DFT results

## orthorhombic Au₂Cu₂SeTe [Amm2, #38]
DFT (PBE) results
ΔEf: 0.0 eV atom⁻¹

## Re4Ag [I4/mmm]
DFT-LDA results
remark: doubtful: it includes the strain energy of another functional's geometry
ΔEf: 0.4 eV atom⁻¹

## HfZr2C2N [P3m1]
DFT-LDA results
remark: doubtful: it includes the strain energy of another functional's geometry
ΔEf: -1.4 eV atom⁻¹

## monoclinic HfO₈Sn₃ [C2/m, #12]
r2SCAN meta-GGA results
remark: doubtful: it includes the strain energy of another functional's geometry
ΔEf: -2.3 eV atom⁻¹

## orthorhombic ReS₂SnTe₂ [Pmn2₁, #31]
rev-vdW-DF2 results
ΔEf: -0.2 eV atom⁻¹

## trigonal NbPS₆Sr [P312, #149]
SevenNet-0 (machine-learned potential) results
ΔEf: -0.8 eV atom⁻¹

## monoclinic Al₂InN₅Sc₂ [C2/m, #12]
r2SCAN meta-GGA results
ΔEf: -1.3 eV atom⁻¹

## tetragonal GeSi₁₄Sn [P4̄2m, #111]
DFT-LDA results
remark: doubtful: it includes the strain energy of another functional's geometry
ΔEf: 0.0 eV atom⁻¹

## Ag2Ga2Se3Te [P3m1]
rev-vdW-DF2 results
ΔEf: 0.0 eV atom⁻¹

## CuCl [I41/amd]
PET-MAD-S 1.6+D3(BJ) (machine-learned potential) results
ΔEf: -0.5 eV atom⁻¹
experiment: CuCl (nantokite, F-43m): formation enthalpy -137.2 kJ/mol (298 K)

## orthorhombic S₆Se₂TaW₃ [Imm2, #44]
rev-vdW-DF2 results
ΔEf: -1.0 eV atom⁻¹

## SnS2 [Fd-3m]
optB88-vdW results
remark: doubtful: it includes the strain energy of another functional's geometry
ΔEf: -0.5 eV atom⁻¹
experiment: SnS2 (P-3m1): formation enthalpy -167 kJ/mol (298 K)

## tetragonal CHfN₂Nb₂ [I4mm, #107]
vdW-DF-cx results
remark: doubtful: it includes the strain energy of another functional's geometry
ΔEf: -1.4 eV atom⁻¹

## Hf2MoN3 [P-3m1]
PET-MAD-S 1.6 (machine-learned potential) results
ΔEf: -1.4 eV atom⁻¹

## Y3Al5N8 [Cm]
r2SCAN meta-GGA results
remark: doubtful: it includes the strain energy of another functional's geometry
ΔEf: -1.5 eV atom⁻¹

## CuBiBr2I2 [P2/m]
PET-OMAD-S+D3(BJ) (machine-learned potential) results
ΔEf: -0.7 eV atom⁻¹